Calculated properties

1. Cl|Ge1Si2|CN at −2% strain with 6×10¹² electrons per cm²: our DFT code (LDA, charged gate) Stark-induced change in the band gap 86 meV
2. H|Si2Ge2|H at +1% strain with 12.5×10¹² holes per cm²: VASP (PBE, rigid bands) Stark-induced change in the band gap -129 meV
3. CN|Si3Ge1|Br at +1% strain with 12×10¹² holes per cm²: VASP (PBE, rigid bands) Stark-induced change in the band gap -140 meV, capacitance equivalent thickness 1.85 nm
4. H|Si5|H at +1.5% strain with 24×10¹² holes per cm²: our DFT code (LDA, charged gate) Stark-induced change in the band gap -47 meV, voltage on the gate -2.32 V, capacitance equivalent thickness 1.73 nm
5. H|Ge2Si2|CN at −1% strain with 14.5×10¹² holes per cm²: our DFT code (LDA, rigid bands) Stark-induced change in the band gap 104 meV
6. CN|Si4|CH3 at −2.5% strain with 19×10¹² electrons per cm²: r²SCAN Stark-induced change in the band gap -38 meV, voltage on the gate -1.91 V, capacitance equivalent thickness 1.75 nm
7. H|Ge2|H at +0.27% strain with 19.35×10¹² holes per cm²: our DFT code (LDA, charged gate) Stark-induced change in the band gap -8 meV, capacitance equivalent thickness 1.69 nm
8. CN|Si1Ge1|H with 15×10¹² electrons per cm²: our DFT code (LDA, charged gate) Stark-induced change in the band gap -12 meV, voltage on the gate -2.21 V, capacitance equivalent thickness 1.72 nm